| crystal | symmetry | system | theory | remark | hole effective mass m_h* harmonically averaged over directions [m_0] |
|---|---|---|---|---|---|
| C12H10Cl2HgN2O4 | P-1, #2 | at 2 GPa | rVV10 | doubtful | 1.986 |